compound & symmetry & theory & high-frequency dielectric constant ε$_{∞}$ & ionic contribution to the dielectric constant & refractive index (RI) & double refraction & reflectance in the transparent region below the gap & electronic polarizability α$_{e}$ [Å³ per formula unit] \\
\hline
Ag2CuPO4 & P1 & r2SCAN & 4.82 & 5.72 & 2.20 & 0.150 & 0.140 & 13.6 \\
Ba$_{3}$CaF$_{8}$ & I4/mmm, No. 139 & r2SCAN & 2.27 & 5.99 & 1.51 & 0.001 & 0.041 & 15.4 \\